Mn4BiSb3 (space group Pmm2) / DFT (r2SCAN) / site moments (Bi) -0.18 μB
C24H20Br2O6 (space group P-1) / r2SCAN+rVV10 / volume 10 Å³/atom
Mg2Au9Zn (space group P4/mmm) / DFT (r2SCAN) / permittivity at 633 nm (ε1) -9.9 / permittivity at 633 nm (ε2) 6.2
Ca3Al2Ge4 (space group C2/m) / DFT (r2SCAN) / elastic constant (C44) 37.5 GPa / elastic constant (C55) 37.1 GPa / elastic constant (C66) 24.1 GPa / elastic constant (C15) 7.7 GPa / elastic constant (C25) -6.4 GPa / elastic constant (C35) 7.2 GPa
Na2YAcF8 (space group I-4m2) / r2SCAN shifted to the HSE06 gap / refractive index at long wavelengths 1.47 / electronic permittivity 2.16 / refractive index at 589 nm 1.48 / birefringence at long wavelengths 0.007 / birefringence at 589 nm 0.007 / Abbe number 98
TaVGe (space group P4/nmm) / DFT (r2SCAN) / interband ε2 (0.5 eV) 110 / interband ε2 (0.75 eV) 50 / interband ε2 (1 eV) 28 / interband ε2 (1.25 eV) 27 / interband ε2 (1.5 eV) 24 / interband ε2 (2 eV) 26
Ca4YIn5 (space group P4/mmm) / DFT (r2SCAN) / nearest neighbours (Y–In) 3.26 Å / nearest neighbours (Ca–In) 3.31 Å
Ba2Pd6AsP (space group R-3m) / DFT (r2SCAN) / mean interband ε2 from 800 to 2500 nm 19